Relaxed structures from a DFT study of these cases:
- the (20-21)[1-210] symmetric tilt grain boundary in hcp Ru; pulled along its normal at 0 K with the lateral lattice held, 44-site bicrystal 2.7 Å across at its narrowest with boundaries 13 Å apart
- a perfect crystal of hcp Ru; pulled normal to (20-21) at 0 K with the lateral lattice held and no shear, in its smallest cell

They can include metastable forms, forms that only their symmetry keeps from distorting, and reference structures, such as a clean host or a free molecule. Many lattices were held, and may come from another functional. Learned potentials proposed many of the starting structures, and made any amorphous part.

A periodic cell (44 Ru atoms), relaxed in RPBE with the lattice held, which leaves a tensile stress of 13.6 GPa along z:
44
Lattice="2.7352 0 0 -1.3676 8.9421 0 0 0 26.1198" pbc="T T T"
Ru 1.363 1.669 0.004
Ru 1.365 8.309 0.003
Ru 1.369 4.149 1.225
Ru -0.004 6.428 1.406
Ru 1.369 0.002 2.299
Ru -0.003 2.279 2.498
Ru -0.002 4.764 3.533
Ru 1.365 7.076 3.672
Ru -0.003 0.611 4.679
Ru 1.364 2.894 4.87
Ru 1.366 5.403 5.844
Ru -0.007 7.693 6.06
Ru 1.367 1.238 7.006
Ru -0.007 3.528 7.223
Ru -0.004 6.038 8.197
Ru 1.363 8.321 8.387
Ru -0.006 1.856 9.395
Ru 1.362 4.168 9.534
Ru 1.362 6.653 10.569
Ru -0.01 8.93 10.767
Ru 1.362 2.504 11.661
Ru -0.009 4.782 11.842
Ru -0.006 0.622 13.063
Ru -0.005 7.262 13.062
Ru -0.011 4.784 14.286
Ru 1.362 2.504 14.465
Ru -0.011 8.93 15.359
Ru 1.361 6.653 15.559
Ru 1.36 4.168 16.593
Ru -0.007 1.856 16.732
Ru 1.362 8.321 17.74
Ru -0.006 6.038 17.93
Ru -0.008 3.528 18.904
Ru 1.365 1.238 19.12
Ru -0.009 7.693 20.067
Ru 1.364 5.403 20.283
Ru 1.362 2.893 21.257
Ru -0.005 0.61 21.446
Ru 1.364 7.075 22.455
Ru -0.004 4.764 22.594
Ru -0.005 2.278 23.628
Ru 1.368 0.001 23.827
Ru -0.005 6.427 24.721
Ru 1.367 4.148 24.901

A periodic cell (44 Ru atoms), relaxed in RPBE with the lattice held, which leaves a tensile stress of 23.7 GPa along z:
44
Lattice="2.7352 0 0 -1.3676 8.9421 0 0 0 26.8805" pbc="T T T"
Ru 1.367 1.667 0.002
Ru 1.368 8.3 0
Ru 1.374 4.136 1.256
Ru 0.001 6.423 1.463
Ru 1.373 0.003 2.361
Ru 0.002 2.284 2.598
Ru 0.001 4.764 3.642
Ru 1.37 7.081 3.772
Ru -0.001 0.602 4.829
Ru 1.367 2.893 5.01
Ru 1.37 5.396 6.004
Ru -0.004 7.689 6.243
Ru 1.37 1.24 7.198
Ru -0.004 3.533 7.437
Ru -0.002 6.037 8.432
Ru 1.366 8.328 8.613
Ru -0.005 1.848 9.67
Ru 1.364 4.165 9.799
Ru 1.364 6.645 10.841
Ru -0.008 8.925 11.081
Ru 1.364 2.506 11.978
Ru -0.009 4.794 12.184
Ru -0.003 0.629 13.441
Ru -0.003 7.263 13.442
Ru -0.008 4.791 14.695
Ru 1.364 2.504 14.904
Ru -0.008 8.925 15.801
Ru 1.364 6.642 16.037
Ru 1.364 4.164 17.082
Ru -0.005 1.847 17.211
Ru 1.366 8.326 18.267
Ru -0.002 6.036 18.449
Ru -0.004 3.532 19.443
Ru 1.37 1.238 19.683
Ru -0.004 7.689 20.638
Ru 1.369 5.395 20.876
Ru 1.367 2.892 21.872
Ru -0.001 0.601 22.052
Ru 1.37 7.081 23.11
Ru 0.001 4.764 23.238
Ru 0.002 2.284 24.281
Ru 1.373 0.004 24.521
Ru 0.001 6.423 25.417
Ru 1.373 4.135 25.625

A periodic cell (44 Ru atoms), relaxed in RPBE with the lattice held, which leaves a tensile stress of 30.5 GPa along z:
44
Lattice="2.7352 0 0 -1.3676 8.9421 0 0 0 27.6413" pbc="T T T"
Ru 1.365 1.667 0.015
Ru 1.364 8.297 0.003
Ru 1.371 4.124 1.298
Ru 0 6.42 1.538
Ru 1.372 0.017 2.415
Ru 0.001 2.3 2.718
Ru -0.001 4.779 3.765
Ru 1.37 7.103 3.861
Ru -0.004 0.596 4.998
Ru 1.365 2.898 5.141
Ru 1.368 5.39 6.166
Ru -0.006 7.685 6.444
Ru 1.367 1.25 7.377
Ru -0.006 3.545 7.654
Ru -0.004 6.037 8.681
Ru 1.365 8.34 8.821
Ru -0.009 1.83 9.964
Ru 1.362 4.154 10.058
Ru 1.36 6.636 11.097
Ru -0.011 8.917 11.411
Ru 1.36 2.515 12.286
Ru -0.011 4.814 12.521
Ru -0.004 0.635 13.821
Ru -0.005 7.265 13.821
Ru -0.011 4.811 15.118
Ru 1.36 2.514 15.356
Ru -0.011 8.915 16.231
Ru 1.36 6.633 16.543
Ru 1.362 4.152 17.585
Ru -0.01 1.827 17.677
Ru 1.364 8.337 18.82
Ru -0.005 6.035 18.96
Ru -0.007 3.544 19.985
Ru 1.366 1.247 20.267
Ru -0.007 7.682 21.196
Ru 1.367 5.386 21.476
Ru 1.365 2.895 22.505
Ru -0.005 0.592 22.639
Ru 1.369 7.105 23.788
Ru -0.003 4.78 23.88
Ru -0.001 2.296 24.913
Ru 1.371 0.016 25.238
Ru -0.001 6.416 26.108
Ru 1.37 4.115 26.342

A periodic cell (44 Ru atoms), relaxed in RPBE with the lattice held, which leaves a tensile stress of 33.6 GPa along z:
44
Lattice="2.7352 0 0 -1.3676 8.9421 0 0 0 28.4021" pbc="T T T"
Ru 1.367 4.097 1.366
Ru -0.001 6.419 1.624
Ru 1.368 0.053 2.4
Ru -0.003 2.314 2.874
Ru -0.005 4.814 3.875
Ru 1.368 7.161 3.894
Ru -0.006 0.588 5.201
Ru 1.365 2.911 5.248
Ru 1.364 5.37 6.333
Ru -0.008 7.67 6.684
Ru 1.363 1.268 7.512
Ru -0.009 3.567 7.864
Ru -0.01 6.026 8.949
Ru 1.361 8.349 8.993
Ru -0.012 1.771 10.312
Ru 1.359 4.121 10.324
Ru 1.358 6.623 11.318
Ru -0.013 8.881 11.811
Ru 1.356 2.519 12.576
Ru -0.011 4.844 12.832
Ru -0.004 0.614 14.215
Ru -0.007 7.24 14.239
Ru -0.011 4.83 15.578
Ru 1.357 2.513 15.835
Ru -0.012 8.89 16.635
Ru 1.358 6.622 17.068
Ru -0.012 1.787 18.118
Ru 1.36 4.129 18.082
Ru 1.362 8.346 19.395
Ru -0.009 6.026 19.458
Ru -0.009 3.563 20.536
Ru 1.363 1.263 20.874
Ru -0.008 7.672 21.72
Ru 1.365 5.373 22.062
Ru 1.365 2.909 23.139
Ru -0.006 0.588 23.198
Ru -0.004 4.809 24.516
Ru 1.368 7.154 24.488
Ru -0.002 2.313 25.522
Ru 1.369 0.049 25.977
Ru 0 6.42 26.766
Ru 1.368 4.099 27.022
Ru 1.363 1.695 28.385
Ru 1.36 8.321 28.393

A periodic cell (44 Ru atoms), relaxed in RPBE with the lattice held, which leaves a tensile stress of 32.2 GPa along z:
44
Lattice="2.7352 0 0 -1.3676 8.9421 0 0 0 28.7825" pbc="T T T"
Ru 1.365 8.219 0.165
Ru 1.365 1.542 0.489
Ru 1.367 4.264 1.187
Ru -0.003 6.413 1.849
Ru -0.003 2.413 2.691
Ru 1.365 0.037 2.757
Ru -0.002 4.709 4.137
Ru 1.366 7.055 4.194
Ru -0.001 0.631 5.158
Ru 1.364 2.882 5.567
Ru 1.365 5.425 6.486
Ru -0.002 7.741 6.627
Ru 1.364 1.177 7.84
Ru -0.003 3.49 7.977
Ru -0.002 6.031 8.91
Ru 1.363 8.284 9.299
Ru -0.004 1.863 10.267
Ru 1.363 4.205 10.344
Ru 1.363 6.527 11.727
Ru -0.004 8.885 11.705
Ru 1.364 2.495 12.627
Ru -0.006 4.674 13.175
Ru -0.003 7.337 13.989
Ru -0.004 0.68 14.252
Ru -0.007 4.917 15.795
Ru 1.361 2.576 15.99
Ru -0.007 8.865 16.583
Ru 1.363 6.685 17.363
Ru -0.007 1.733 18.169
Ru 1.362 4.127 18.252
Ru -0.005 6.023 19.655
Ru 1.363 8.362 19.669
Ru -0.005 3.6 20.788
Ru 1.365 1.291 21.184
Ru -0.004 7.675 21.892
Ru 1.366 5.37 22.318
Ru -0.004 0.599 23.402
Ru 1.366 2.939 23.43
Ru 0 4.835 24.822
Ru 1.369 7.241 24.952
Ru -0.001 2.264 25.732
Ru 1.369 0.098 26.629
Ru 0.002 6.355 27.088
Ru 1.37 4.025 27.338

A periodic cell (44 Ru atoms), relaxed in RPBE with the lattice held, which leaves a tensile stress of 32.3 GPa along z:
44
Lattice="2.7352 0 0 -1.3676 8.9421 0 0 0 28.5923" pbc="T T T"
Ru 1.365 4.02 1.412
Ru -0.003 6.357 1.63
Ru 1.365 0.079 2.186
Ru -0.005 2.257 2.996
Ru 1.364 7.214 3.799
Ru -0.005 4.817 3.891
Ru -0.007 0.584 5.308
Ru 1.362 2.923 5.293
Ru 1.363 5.356 6.404
Ru -0.007 7.661 6.809
Ru 1.362 1.274 7.539
Ru -0.008 3.581 7.933
Ru -0.008 6.013 9.049
Ru 1.36 8.348 9.044
Ru 1.36 4.114 10.447
Ru -0.01 1.728 10.516
Ru 1.359 6.665 11.349
Ru -0.01 8.857 12.087
Ru 1.358 2.56 12.709
Ru -0.01 4.899 12.914
Ru -0.006 0.669 14.423
Ru -0.005 7.324 14.68
Ru -0.009 4.688 15.545
Ru 1.362 2.49 16.033
Ru 1.362 6.545 16.972
Ru -0.008 8.892 16.962
Ru 1.361 4.201 18.305
Ru -0.007 1.864 18.395
Ru 1.361 8.292 19.382
Ru -0.005 6.03 19.737
Ru -0.006 3.498 20.686
Ru 1.362 1.19 20.838
Ru -0.006 7.735 22.008
Ru 1.363 5.424 22.171
Ru 1.361 2.889 23.102
Ru -0.004 0.628 23.472
Ru -0.004 4.719 24.531
Ru 1.364 7.06 24.46
Ru 1.363 0.036 25.893
Ru -0.004 2.398 25.915
Ru -0.005 6.427 26.809
Ru 1.366 4.25 27.374
Ru 1.362 1.579 28.166
Ru 1.363 8.243 28.45

A periodic cell (2 Ru atoms), relaxed in r2SCAN with the lattice held, which leaves a tensile stress of 0.2 GPa along z:
2
Lattice="1.3541 0.6213 2.2615 -1.3541 0.6213 2.2615 0 -4.1162 1.1308" pbc="T T T"
Ru 0 -2.673 2.354
Ru 0 -0.2 3.3

A periodic cell (2 Ru atoms), relaxed in r2SCAN with the lattice held, which leaves a tensile stress of 16.4 GPa along z:
2
Lattice="1.3541 0.6213 2.3294 -1.3541 0.6213 2.3294 0 -4.1162 1.1647" pbc="T T T"
Ru 0 -2.672 2.429
Ru 0 -0.202 3.395

A periodic cell (2 Ru atoms), relaxed in r2SCAN with the lattice held, which leaves a tensile stress of 28.6 GPa along z:
2
Lattice="1.3541 0.6213 2.3972 -1.3541 0.6213 2.3972 0 -4.1162 1.1986" pbc="T T T"
Ru 0 -2.67 2.501
Ru 0 -0.203 3.492

A periodic cell (2 Ru atoms), relaxed in r2SCAN with the lattice held, which leaves a tensile stress of 37.5 GPa along z:
2
Lattice="1.3541 0.6213 2.4651 -1.3541 0.6213 2.4651 0 -4.1162 1.2325" pbc="T T T"
Ru 0 -2.668 2.571
Ru 0 -0.206 3.591

A periodic cell (2 Ru atoms), relaxed in r2SCAN with the lattice held, which leaves a tensile stress of 43.6 GPa along z:
2
Lattice="1.3541 0.6213 2.5329 -1.3541 0.6213 2.5329 0 -4.1162 1.2665" pbc="T T T"
Ru 0 -2.665 2.638
Ru 0 -0.209 3.694

A periodic cell (2 Ru atoms), relaxed in r2SCAN with the lattice held, which leaves a tensile stress of 47.5 GPa along z:
2
Lattice="1.3541 0.6213 2.6008 -1.3541 0.6213 2.6008 0 -4.1162 1.3004" pbc="T T T"
Ru 0 -2.661 2.701
Ru 0 -0.212 3.801

A periodic cell (2 Ru atoms), relaxed in r2SCAN with the lattice held, which leaves a tensile stress of 49.3 GPa along z:
2
Lattice="1.3541 0.6213 2.6686 -1.3541 0.6213 2.6686 0 -4.1162 1.3343" pbc="T T T"
Ru 0 -2.657 2.76
Ru 0 -0.216 3.912

A periodic cell (2 Ru atoms), relaxed in r2SCAN with the lattice held, which leaves a tensile stress of 49.2 GPa along z:
2
Lattice="1.3541 0.6213 2.7365 -1.3541 0.6213 2.7365 0 -4.1162 1.3682" pbc="T T T"
Ru 0 -2.652 2.814
Ru 0 -0.222 4.028

A periodic cell (2 Ru atoms), relaxed in r2SCAN with the lattice held, which leaves a tensile stress of 47.4 GPa along z:
2
Lattice="1.3541 0.6213 2.8043 -1.3541 0.6213 2.8043 0 -4.1162 1.4022" pbc="T T T"
Ru 0 -2.644 2.862
Ru 0 -0.23 4.148

A periodic cell (2 Ru atoms), relaxed in r2SCAN with the lattice held, which leaves a tensile stress of 44.8 GPa along z:
2
Lattice="1.3541 0.6213 2.8722 -1.3541 0.6213 2.8722 0 -4.1162 1.4361" pbc="T T T"
Ru 0 -2.633 2.911
Ru 0 -0.241 4.27

A periodic cell (2 Ru atoms), relaxed in r2SCAN with the lattice held, which leaves a tensile stress of 49.5 GPa along z:
2
Lattice="1.3541 0.6213 2.7026 -1.3541 0.6213 2.7026 0 -4.1162 1.3513" pbc="T T T"
Ru 0 -2.655 2.787
Ru 0 -0.218 3.969

A periodic cell (2 Ru atoms), relaxed in r2SCAN with the lattice held, which leaves a tensile stress of 49.4 GPa along z:
2
Lattice="1.3541 0.6213 2.7195 -1.3541 0.6213 2.7195 0 -4.1162 1.3598" pbc="T T T"
Ru 0 -2.654 2.8
Ru 0 -0.22 3.998

A periodic cell (2 Ru atoms), relaxed in PBEsol with the lattice held, which leaves a tensile stress of 0.3 GPa along z:
2
Lattice="1.3462 0.6177 2.2485 -1.3462 0.6177 2.2485 0 -4.0924 1.1242" pbc="T T T"
Ru 0 -2.658 2.341
Ru 0 -0.199 3.28

A periodic cell (2 Ru atoms), relaxed in PBEsol with the lattice held, which leaves a tensile stress of 17.1 GPa along z:
2
Lattice="1.3462 0.6177 2.3159 -1.3462 0.6177 2.3159 0 -4.0924 1.158" pbc="T T T"
Ru 0 -2.657 2.415
Ru 0 -0.201 3.375

A periodic cell (2 Ru atoms), relaxed in PBEsol with the lattice held, which leaves a tensile stress of 29.8 GPa along z:
2
Lattice="1.3462 0.6177 2.3834 -1.3462 0.6177 2.3834 0 -4.0924 1.1917" pbc="T T T"
Ru 0 -2.655 2.487
Ru 0 -0.202 3.472

A periodic cell (2 Ru atoms), relaxed in PBEsol with the lattice held, which leaves a tensile stress of 39.1 GPa along z:
2
Lattice="1.3462 0.6177 2.4508 -1.3462 0.6177 2.4508 0 -4.0924 1.2254" pbc="T T T"
Ru 0 -2.652 2.557
Ru 0 -0.205 3.57

A periodic cell (2 Ru atoms), relaxed in PBEsol with the lattice held, which leaves a tensile stress of 45.6 GPa along z:
2
Lattice="1.3462 0.6177 2.5183 -1.3462 0.6177 2.5183 0 -4.0924 1.2591" pbc="T T T"
Ru 0 -2.649 2.625
Ru 0 -0.208 3.671

A periodic cell (2 Ru atoms), relaxed in PBEsol with the lattice held, which leaves a tensile stress of 49.8 GPa along z:
2
Lattice="1.3462 0.6177 2.5857 -1.3462 0.6177 2.5857 0 -4.0924 1.2929" pbc="T T T"
Ru 0 -2.646 2.688
Ru 0 -0.211 3.776

A periodic cell (2 Ru atoms), relaxed in PBEsol with the lattice held, which leaves a tensile stress of 51.8 GPa along z:
2
Lattice="1.3462 0.6177 2.6532 -1.3462 0.6177 2.6532 0 -4.0924 1.3266" pbc="T T T"
Ru 0 -2.642 2.748
Ru 0 -0.215 3.885

A periodic cell (2 Ru atoms), relaxed in PBEsol with the lattice held, which leaves a tensile stress of 52.0 GPa along z:
2
Lattice="1.3462 0.6177 2.7206 -1.3462 0.6177 2.7206 0 -4.0924 1.3603" pbc="T T T"
Ru 0 -2.636 2.804
Ru 0 -0.221 3.998

A periodic cell (2 Ru atoms), relaxed in PBEsol with the lattice held, which leaves a tensile stress of 50.6 GPa along z:
2
Lattice="1.3462 0.6177 2.7881 -1.3462 0.6177 2.7881 0 -4.0924 1.394" pbc="T T T"
Ru 0 -2.629 2.855
Ru 0 -0.228 4.115

A periodic cell (2 Ru atoms), relaxed in PBEsol with the lattice held, which leaves a tensile stress of 48.1 GPa along z:
2
Lattice="1.3462 0.6177 2.8555 -1.3462 0.6177 2.8555 0 -4.0924 1.4278" pbc="T T T"
Ru 0 -2.619 2.903
Ru 0 -0.238 4.236

A periodic cell (2 Ru atoms), relaxed in PBEsol with the lattice held, which leaves a tensile stress of 44.7 GPa along z:
2
Lattice="1.3462 0.6177 2.923 -1.3462 0.6177 2.923 0 -4.0924 1.4615" pbc="T T T"
Ru 0 -2.601 2.953
Ru 0 -0.256 4.355

A periodic cell (2 Ru atoms), relaxed in PBEsol with the lattice held, which leaves a tensile stress of 51.4 GPa along z:
2
Lattice="1.3462 0.6177 2.7544 -1.3462 0.6177 2.7544 0 -4.0924 1.3772" pbc="T T T"
Ru 0 -2.634 2.829
Ru 0 -0.223 4.056

A periodic cell (2 Ru atoms), relaxed in PBEsol with the lattice held, which leaves a tensile stress of 51.8 GPa along z:
2
Lattice="1.3462 0.6177 2.7375 -1.3462 0.6177 2.7375 0 -4.0924 1.3687" pbc="T T T"
Ru 0 -2.635 2.817
Ru 0 -0.222 4.027

A periodic cell (2 Ru atoms), relaxed in RPBE with the lattice held, which leaves a tensile stress of 0.2 GPa along z:
2
Lattice="1.3676 0.6275 2.2841 -1.3676 0.6275 2.2841 0 -4.1573 1.1421" pbc="T T T"
Ru 0 -2.7 2.378
Ru 0 -0.202 3.332

A periodic cell (2 Ru atoms), relaxed in RPBE with the lattice held, which leaves a tensile stress of 14.5 GPa along z:
2
Lattice="1.3676 0.6275 2.3527 -1.3676 0.6275 2.3527 0 -4.1573 1.1763" pbc="T T T"
Ru 0 -2.699 2.453
Ru 0 -0.204 3.429

A periodic cell (2 Ru atoms), relaxed in RPBE with the lattice held, which leaves a tensile stress of 25.4 GPa along z:
2
Lattice="1.3676 0.6275 2.4212 -1.3676 0.6275 2.4212 0 -4.1573 1.2106" pbc="T T T"
Ru 0 -2.697 2.525
Ru 0 -0.205 3.527

A periodic cell (2 Ru atoms), relaxed in RPBE with the lattice held, which leaves a tensile stress of 33.1 GPa along z:
2
Lattice="1.3676 0.6275 2.4897 -1.3676 0.6275 2.4897 0 -4.1573 1.2449" pbc="T T T"
Ru 0 -2.694 2.596
Ru 0 -0.208 3.628

A periodic cell (2 Ru atoms), relaxed in RPBE with the lattice held, which leaves a tensile stress of 38.5 GPa along z:
2
Lattice="1.3676 0.6275 2.5582 -1.3676 0.6275 2.5582 0 -4.1573 1.2791" pbc="T T T"
Ru 0 -2.691 2.663
Ru 0 -0.211 3.732

A periodic cell (2 Ru atoms), relaxed in RPBE with the lattice held, which leaves a tensile stress of 41.8 GPa along z:
2
Lattice="1.3676 0.6275 2.6268 -1.3676 0.6275 2.6268 0 -4.1573 1.3134" pbc="T T T"
Ru 0 -2.688 2.727
Ru 0 -0.215 3.84

A periodic cell (2 Ru atoms), relaxed in RPBE with the lattice held, which leaves a tensile stress of 43.3 GPa along z:
2
Lattice="1.3676 0.6275 2.6953 -1.3676 0.6275 2.6953 0 -4.1573 1.3476" pbc="T T T"
Ru 0 -2.684 2.786
Ru 0 -0.218 3.952

A periodic cell (2 Ru atoms), relaxed in RPBE with the lattice held, which leaves a tensile stress of 43.2 GPa along z:
2
Lattice="1.3676 0.6275 2.7638 -1.3676 0.6275 2.7638 0 -4.1573 1.3819" pbc="T T T"
Ru 0 -2.678 2.842
Ru 0 -0.225 4.068

A periodic cell (2 Ru atoms), relaxed in RPBE with the lattice held, which leaves a tensile stress of 41.8 GPa along z:
2
Lattice="1.3676 0.6275 2.8323 -1.3676 0.6275 2.8323 0 -4.1573 1.4162" pbc="T T T"
Ru 0 -2.67 2.892
Ru 0 -0.232 4.188

A periodic cell (2 Ru atoms), relaxed in RPBE with the lattice held, which leaves a tensile stress of 39.5 GPa along z:
2
Lattice="1.3676 0.6275 2.9008 -1.3676 0.6275 2.9008 0 -4.1573 1.4504" pbc="T T T"
Ru 0 -2.658 2.942
Ru 0 -0.244 4.31

A periodic cell (2 Ru atoms), relaxed in RPBE with the lattice held, which leaves a tensile stress of 43.5 GPa along z:
2
Lattice="1.3676 0.6275 2.7295 -1.3676 0.6275 2.7295 0 -4.1573 1.3648" pbc="T T T"
Ru 0 -2.681 2.815
Ru 0 -0.221 4.009

A periodic cell (2 Ru atoms), relaxed in RPBE with the lattice held, which leaves a tensile stress of 43.4 GPa along z:
2
Lattice="1.3676 0.6275 2.7467 -1.3676 0.6275 2.7467 0 -4.1573 1.3733" pbc="T T T"
Ru 0 -2.68 2.828
Ru 0 -0.222 4.038
